According to r2SCAN, Mn₂CoAl (110) (P4mm) (film 6.0 angstroms in thickness) has a mean distance to the nearest neighbour of 2.482 Å, a distance between the film's outermost nuclei of 4.353 Å and a shortest distance between two atoms of 2.410 Å.
According to PBEsol, FePt₂ (001) (I4/mmm) (film 22.6 angstroms in thickness) has a mean distance to the nearest neighbour of 2.611 Å, a distance between the film's outermost nuclei of 20.44 Å and a shortest distance between two atoms of 2.584 Å.
At the r2SCAN level, Nb₂Rh₃Zn (110) (P4/mmm) (film 6.1 angstroms in thickness) shows a mean distance to the nearest neighbour of 2.612 Å, a distance between the film's outermost nuclei of 4.564 Å and a shortest distance between two atoms of 2.558 Å.
At the r2SCAN level, the (100) surface of La3PdGe3 (Imm2) (10.6 Å film) shows a mean distance to the nearest neighbour of 2.768 Å, a distance between the film's outermost nuclei of 8.601 Å and a shortest distance between two atoms of 2.423 Å.
At the r2SCAN+rVV10 level, a freestanding sheet of MnSeF (P3m1) (4L) shows a mean distance to the nearest neighbour of 2.276 Å, a height between the outermost atoms of 18.50 Å and a mean spacing of the layers of 5.323 Å.
According to r2SCAN, TiNi₃Al₄ (100) (I4/mmm) (film 9.7 angstroms in thickness) has a mean distance to the nearest neighbour of 2.451 Å, a distance between the film's outermost nuclei of 8.008 Å and a shortest distance between two atoms of 2.353 Å.
According to HSE06, the (100) surface of LaSeCl (Pnma) (18.8 Å film) has a mean distance to the nearest neighbour of 2.969 Å, a distance between the film's outermost nuclei of 17.98 Å and a shortest distance between two atoms of 2.846 Å.
According to HSE06, K₂NiF₆ (110) (Fm3̄m) (film 8.6 angstroms in thickness) has a mean distance to the nearest neighbour of 1.995 Å, a distance between the film's outermost nuclei of 8.086 Å and a shortest distance between two atoms of 1.757 Å.